Hole carriers in Ba4OBr6 (#186) was studied in r²SCAN + spin-orbit coupling (remark: The holes are so heavy that they may hop rather than move in bands, which the calculation assumes), where its Seebeck coefficient at 900 K and a carrier concentration of 1e+18 cm⁻³ equals 809 μV K⁻¹, its Seebeck coefficient at 900 K and a carrier concentration of 1e+19 cm⁻³ equals 610 μV K⁻¹, its Seebeck coefficient at 900 K and a carrier concentration of 1e+20 cm⁻³ equals 412 μV K⁻¹ and its Seebeck coefficient at 900 K and a carrier concentration of 1e+21 cm⁻³ equals 210 μV K⁻¹.
Cu3PS4 (#31) was studied in r²SCAN + spin-orbit coupling (remark: The undoped crystal's own electrons and holes change the coefficient by 10 μV/K or more up to 10¹⁸ per cm³ at 900 K, and the second set's often at heavier doping and lower temperature too. Those values hang on the gap, and on giving electrons and holes the same relaxation time. r2SCAN usually makes a gap too narrow. HSE06 gives these bands a gap of 2.24 eV), where its intrinsic Seebeck coefficient at 900 K with DOS scattering equals -104 μV K⁻¹.
Within r²SCAN+rVV10, 1T-ZrTe2 (#164) (calculated at 300 K) is found to have a cubic force at classical thermal amplitudes (% of harmonic) of 19, a percentage contribution of four-phonon processes to the scattering of heat-carrying phonons of 5 and a coherences' conductivity κ_C as a percentage of total lattice thermal conductivity of 1.
SrNi2P4 (Fddd) was studied in DFT (r2SCAN), where its ΔV_ZP/V_static equals 0.67 % of volume, its average atomic volume at 300 K equals 16.89 A^3/atom, its density at 300 K equals 4.62 g/cm³, its static bulk modulus equals 110 GPa, its bulk modulus at 0 K equals 107 GPa and its bulk modulus at 300 K equals 104 GPa.
Sc2InIrO8 (scandium indium iridium oxide) (#65) was studied in DFT (r2SCAN), where its Sc-projected mean phonon frequency equals 255 cm⁻¹, its In-projected mean phonon frequency equals 157 cm⁻¹, its Ir-projected mean phonon frequency equals 213 cm⁻¹ and its O-projected mean phonon frequency equals 428 cm⁻¹.
Within PBEsol+U, AgZn(SO4)2 (#12) is found to have a maximum polar-mode LO frequency ω_LO of 1189 cm⁻¹.
CsMnCl3 (cesium manganese chloride) (#166) was studied in r²SCAN+U+rVV10, where its phonon free energy at 50 K equals 23 meV per atom, its phonon free energy at 100 K equals 17 meV per atom, its phonon free energy at 200 K equals -9 meV per atom, its phonon free energy at 298 K equals -46 meV per atom, its phonon free energy at 600 K equals -203 meV per atom and its phonon free energy at 1000 K equals -471 meV per atom.
Holes in Ba2GeSe2S2 (P21/m) was studied in r²SCAN + spin-orbit coupling, where its maximum PF/τ at 300 K equals 5.6 ×10¹⁰ W/(m K² s), its maximum PF/τ at 600 K equals 12 ×10¹⁰ W/(m K² s) and its maximum PF/τ at 900 K equals 17 ×10¹⁰ W/(m K² s).
Within HSE06 + spin-orbit coupling, electrons in K2Na4Be2O5 (P42/mnm) is found to have a Seebeck coefficient at 600 K and a carrier concentration of 1e+18 cm⁻³ of -480 μV K⁻¹, a Seebeck coefficient at 600 K and a carrier concentration of 1e+19 cm⁻³ of -285 μV K⁻¹ and a Seebeck coefficient at 600 K and a carrier concentration of 1e+20 cm⁻³ of -115 μV K⁻¹.
SiTe (#8) was studied in r²SCAN+rVV10 and r²SCAN, where its mean longitudinal optical phonon energy equals 19 meV.
Within r²SCAN + spin-orbit coupling, holes in Ba2TeO5 (C2/c) (remark: The holes are so heavy that they may hop rather than move in bands, which the calculation assumes) is found to have a Seebeck coefficient at 600 K and a carrier concentration of 1e+18 cm⁻³ of 829 μV K⁻¹, a Seebeck coefficient at 600 K and a carrier concentration of 1e+19 cm⁻³ of 630 μV K⁻¹, a Seebeck coefficient at 600 K and a carrier concentration of 1e+20 cm⁻³ of 432 μV K⁻¹ and a Seebeck coefficient at 600 K and a carrier concentration of 1e+21 cm⁻³ of 238 μV K⁻¹.
Within r²SCAN+rVV10, CdIn2Se4 (I-42m) is found to have a Cd-projected mean phonon frequency of 100 cm⁻¹, an In-projected mean phonon frequency of 125 cm⁻¹ and a Se-projected mean phonon frequency of 145 cm⁻¹.
Ta2Mo2C3 (C2/m) was studied in DFT (r2SCAN), where its Ta-projected mean phonon frequency equals 147 cm⁻¹, its Mo-projected mean phonon frequency equals 196 cm⁻¹ and its C-projected mean phonon frequency equals 624 cm⁻¹.
Within r²SCAN + spin-orbit coupling, electrons in Bi3InS6 (R3m) (remark: The undoped crystal's own electrons and holes change the coefficient by 10 μV/K or more up to 10¹⁸ per cm³ at 900 K, and the second set's often at heavier doping and lower temperature too. Those values hang on the gap, and on giving electrons and holes the same relaxation time. r2SCAN usually makes a gap too narrow. HSE06 gives these bands a gap of 0.81 eV) is found to have a Seebeck coefficient at 300 K and a carrier concentration of 1e+18 cm⁻³ of -379 μV K⁻¹, a Seebeck coefficient at 300 K and a carrier concentration of 1e+19 cm⁻³ of -186 μV K⁻¹ and a Seebeck coefficient at 300 K and a carrier concentration of 1e+20 cm⁻³ of -36 μV K⁻¹.
Mobile electrons in Cs2NaAsO4 (#11) was studied in r²SCAN + spin-orbit coupling, where its Seebeck coefficient at 300 K and a carrier concentration of 1e+18 cm⁻³ equals -381 μV K⁻¹, its Seebeck coefficient at 300 K and a carrier concentration of 1e+19 cm⁻³ equals -192 μV K⁻¹ and its Seebeck coefficient at 300 K and a carrier concentration of 1e+20 cm⁻³ equals -58 μV K⁻¹.
Ag2InAlTe4 (silver indium aluminum telluride) (#82) was studied in r²SCAN and r²SCAN+rVV10, where its maximum polar-mode LO frequency ω_LO equals 315 cm⁻¹.